First-principles data

According to HSE06 on r²SCAN geometries, an O atom (bonded to 2 In and 1 Ga; 2.53 Å from the defect) at an O vacancy holding one H (charge -1; as H on metal; the missing O was bonded to 2 In and 1 Ga; nearest metals In at 1.4 Å, In at 2.1 Å, Ga at 2.7 Å, Ga at 3.2 Å and Zn at 3.2 Å) in low-density amorphous InGaZnO4 (5.53 g/cm³) (remark: such values missed their lab check; a learned potential made the glass; it may ionize in a larger cell; metals trap two of the electrons, and in HSE06 such forms are almost never as stable as charge +1) has a quadrupole coupling C_Q of ¹⁷O of 6.12 MHz.